Calculated properties

With hybrid DFT (HSE06), we obtain for the In–Fe complex (In_Si–Feᵢ) in diamond cubic Si (charge +1, spin 2, about Cs symmetry, nucleus: Si with 4 Si at 2.36 to 2.41 Å and 1 Fe at 2.83 Å, 2.83 Å from the atom with the most spin) a net spin on the atom (in its Voronoi cell) of 0.016 electrons, a net s spin on the atom (in its PAW sphere) of 0.003 electrons, a net p spin on the atom (in its PAW sphere) of 0.008 electrons and a net d spin on the atom (in its PAW sphere) of 0.001 electrons.